Compound	Space group	Case	Theory	Result
strontium zirconium trioxide (SrZrO₃)	Amm2, No. 38	-	PBE	calculated E_gap 3.45 eV
BaSrHf2O6	P4/mmm	-2% uniaxial strain along [001]	PBEsol	elastic strain energy 6.373 meV atom⁻¹; uniaxial stress (+ tensile, − compressive) -7.246 GPa
zinc silicon nitride (ZnSiN₂)	P3m1, No. 156	-	HSE06@PBE	calculated E_gap 2.23 eV
AuAgSb	P4/nmm, No. 129	on the lattice of MnAuSb	LDA	calculated E_gap 0.00 eV
boron nitride (BN)	-	2D sheet, -1.2% uniaxial strain along a shortest lattice vector	LDA	ionization potential (IP) 6.07 eV
SnZnH₆	Imma, No. 74	-	PBE	average volume per atom 14.9 Å^3/atom
Al2SeS	-	sheet	HSE06@PBE	calculated E_gap 2.84 eV
TiSi₃O₈	P3m1, No. 156	+3% biaxial strain in the (10-10) plane	SevenNet-l3i5 (machine-learned potential)	elastic strain energy 18.89 meV atom⁻¹; half-trace of the in-plane stress tensor (compression negative) 5.337 GPa